DFT results

| Compound | Symmetry | Method | Remark | Computed Eg^dir [eV] |
|---|---|---|---|---|
| VSbO5 | P4/nmm | rVV10 | doubtful: it relaxed to a cell whose proportions differ from the given one's by over 8% | 1.599 |